Computed values

When MgCsRbBr₄ (space group I4mm, tetragonal) is calculated with PBEsol, the conduction-band effective mass is 0.34 m₀. When IrV₅ (space group Cmmm, orthorhombic) is calculated with HSE06, the formation energy per atom is -0.41 eV atom⁻¹. When In₂YRbF₆ (space group R3, rhombohedral) (at 3 GPa) is calculated with r2SCAN (remark: without LO-TO splitting), the top zone-centre optical mode is 459 cm^-1. We ran r2SCAN+SOC on LiGaS₂ (lithium gallium sulfide) (space group I-42d, tetragonal) and found that its formation energy per atom is -1.21 eV atom⁻¹. When rutile germania (-2.25% biaxial strain in the (110) plane) is calculated with LDA, the strain energy is 22.25 meV per atom and the direction-averaged in-plane stress σip (positive for tension) is -17.45 GPa. We ran r2SCAN on Sn₂Ni₅Pt (space group I4/mmm, tetragonal) and found that its formation energy per atom is -0.18 eV atom⁻¹. When zinc silicate-III (+3% shear strain between [001] and [010]) is calculated with HSE06, the lowest Γ-point phonon frequency excluding acoustic modes (imaginary reported as negative) is 70.17 cm^-1. When Cd₃GeN (space group Pm-3m, cubic) (on the lattice of Mg3GeN) is calculated with PET-MAD-S 1.6 (machine-learned potential) (remark: without LO-TO splitting), the top zone-centre optical mode is 602 cm^-1. We ran PET-OMat-S (machine-learned potential) on Lu (space group P63/mmc) (+1% biaxial strain in the (11-20) plane) (remark: without LO-TO splitting) and found that its top zone-centre optical mode is 110 cm^-1. When Nb2B (space group R3m) is calculated with r2SCAN+SOC, the V/N is 14.2 Å^3/atom. When PtPdCuSn (space group I-4m2) is calculated with vdW-DF2, the D(E) averaged from about 0.2 eV below to about 0.2 eV above EF is 0.457 states/eV per atom, the Fermi velocity averaged over the Fermi surface is 6.084 10⁵ m/s, the polarization-averaged intraband plasma energy is 5.683 eV, the free-carrier plasma energy in the ab plane is 4.758 eV, the c-axis unscreened plasma energy is 7.184 eV and the orientationally averaged ρλ figure of merit is 12.10 10⁻¹⁶ Ω m². When GaMn₂Ti (space group Fm-3m, cubic) (+2.4% biaxial strain in the (001) plane, other dimensions held) is calculated with r2SCAN (remark: doubtful), the ⟨dNN⟩ is 2.687 Å, the minimum first-shell distance around Ga is 2.687 Å and the distance from gallium to the furthest atom in its first coordination sphere is 2.687 Å. We ran PET-OMat-S (machine-learned potential) on TiWCAs (space group P-6m2) and found that its compression modulus is 202 GPa. We ran LAK on L12 AgPt₃ (+0.8% uniaxial strain along [001]) and found that its Fermi velocity averaged over the Fermi surface is 4.066 10⁵ m/s, its strain energy is 0.265 meV per atom and its σ (uniaxial, tension positive) is 0.645 GPa. We ran HSE12 on Ca₂SrNAs (space group P4/mmm, tetragonal) and found that its calculated minimum vertical band gap is 1.337 eV. When Y₂BaS₃ (space group P-3m1, trigonal) is calculated with LDA, the formation energy per atom is -2.27 eV atom⁻¹.